## step Si3H8* + I* → SiH3SiH2SiH2* + HI* on Mo3Si(110) with Si termination
harmonic transition-state theory on RPBE//rev-vdW-DF2 results
log10 of the forward rate constant in s⁻¹ at 200 °C, per site at unit coverages: -0.4
log10 of the forward rate constant in s⁻¹ at 300 °C, per site at unit coverages: 1.9
log10 of the forward rate constant in s⁻¹ at 400 °C, per site at unit coverages: 3.5